First-principles data

Crystal & Space group & Functional & Result \\
\hline
tetragonal MnPt₉Ge₂ & P4/mmm & DFT-r2SCAN & nearest-neighbour Pt–Ge distance 2.72 angstrom; dNN(Pt–Pt) 2.76 angstrom; nearest-neighbour Mn–Pt distance 2.77 angstrom \\
orthorhombic TiMnSi₂ & Immm & DFT-r2SCAN & nearest-neighbour Mn–Si distance 2.30 angstrom; nearest-neighbour Ti–Si distance 2.59 angstrom \\